Simulation summary

When CsCo₂Sb₂ [I4/mmm, No. 139] is calculated with r²SCAN, the calculated density is 5.97 g/cc, the energy relative to competing phases is 168 meV per atom, the cohesive energy (E_coh) is 3.16 eV atom⁻¹ and the DOS(EF) is 0.34 per eV per atom.

We ran PBE on MoRu₂Be [Fm3̄m, No. 225] and found that its calculated density is 9.64 g/cc, its energy relative to competing phases is 19 meV per atom, its cohesive energy (E_coh) is 6.02 eV atom⁻¹ and its DOS(EF) is 0.20 per eV per atom.

We ran r²SCAN+rVV10 on Na3SrAu [Pmmn] and found that its calculated density is 3.43 g/cc, its energy relative to competing phases is 17 meV per atom, its cohesive energy (E_coh) is 2.13 eV atom⁻¹ and its DOS(EF) is 0.50 per eV per atom.

We ran PBEsol on PdIn₂Te₃ [Immm, No. 71] and found that its calculated density is 7.71 g/cc and its DOS(EF) is 0.42 per eV per atom.

We ran r²SCAN+rVV10 on LaAl2Ge2 [P-3m1] and found that its calculated density is 5.04 g/cc, its energy relative to competing phases is -30 meV per atom, its cohesive energy (E_coh) is 4.52 eV atom⁻¹ and its DOS(EF) is 0.35 per eV per atom.

We ran r²SCAN+rVV10 on KLi₃Se₂ [P3̄m1, No. 164] and found that its calculated density is 2.96 g/cc, its energy relative to competing phases is 38 meV per atom and its cohesive energy (E_coh) is 3.24 eV atom⁻¹.

When Lu(BF₄)F₂ [I4̄, No. 82] is calculated with r²SCAN, the calculated density is 4.84 g/cc and the cohesive energy (E_coh) is 5.66 eV atom⁻¹.

When CaZrF₆ [Cmme, No. 67] is calculated with r²SCAN, the calculated density is 3.98 g/cc, the energy relative to competing phases is 13 meV per atom and the cohesive energy (E_coh) is 5.76 eV atom⁻¹.

When SnCl₃F [P6₃/m, No. 176] is calculated with rev-vdW-DF2, the calculated density is 2.91 g/cc and the energy relative to competing phases is 3 meV per atom.

In the lab, Bi2Se3 (R-3m) shows a density of 7.66 g/cm³ and a cohesive energy of 2.62 eV per atom (heats of formation). We ran r²SCAN+rVV10 on rhombohedral Bi₂Se₃ and found that its calculated density is 7.48 g/cc, its energy relative to competing phases is -72 meV per atom and its cohesive energy (E_coh) is 3.08 eV atom⁻¹.

When Mo2SBr2 (Cmcm) is measured, the density is 5.656 g/cm³ (single crystal, 297 K, X-ray density, single-crystal XRD). We ran r²SCAN+rVV10 on Mo2SBr2 [Cmcm] and found that its calculated density is 5.54 g/cc, its energy relative to competing phases is -30 meV per atom and its cohesive energy (E_coh) is 4.43 eV atom⁻¹.

When half-Heusler HfIrAs [F-43m] is calculated with r²SCAN+rVV10, the calculated density is 13.17 g/cc, the energy relative to competing phases is -22 meV per atom and the cohesive energy (E_coh) is 6.77 eV atom⁻¹.

We ran r²SCAN on K₂SiAs₂ [Ibam, No. 72] and found that its calculated density is 2.87 g/cc, its energy relative to competing phases is -90 meV per atom and its cohesive energy (E_coh) is 3.01 eV atom⁻¹.

We ran r²SCAN+rVV10 on K4S3Cl2 [Pmn21] and found that its calculated density is 2.12 g/cc, its energy relative to competing phases is 58 meV per atom and its cohesive energy (E_coh) is 3.23 eV atom⁻¹.

We ran r²SCAN on Mg₂Cd [Pnma, No. 62] and found that its calculated density is 4.19 g/cc, its energy relative to competing phases is 12 meV per atom, its cohesive energy (E_coh) is 1.58 eV atom⁻¹ and its DOS(EF) is 0.30 per eV per atom.

When YGeTe3 [R-3] is calculated with optB86b-vdW, the calculated density is 5.46 g/cc and the energy relative to competing phases is 48 meV per atom.